DFT results

We ran HSE06 on substitutional Cl on the S site (Cl_S) (next to 5 Pb and 1 Sr) in SrPb3S4 in Cmmm (1 out of 16) and found that its calculated widest gap near the Fermi level is 1.263 eV and its calculated gap between filled and empty levels is 0.000 eV.